CdHg5S2Se4 (P1, triclinic) | HSE06 hybrid DFT (remark: doubtful: it includes the strain energy of another functional's geometry) | mixing energy relative to Cd3SSe2 and Hg3SSe2 in the Cc structure 0.004 meV/atom